Q: What does r2SCAN meta-GGA give for Y4AlGe4 (#12)?
A: The average partial charge on yttrium by Bader partitioning is 1.54 e, the average partial charge on aluminum by Bader partitioning is 0.46 e and the average partial charge on germanium by Bader partitioning is -1.66 e.